First-principles data

crystal, space group, method, enthalpy of formation [eV per atom]
Nb6VPt, Pm-3, PET-OMat-S (machine-learned potential), -0.21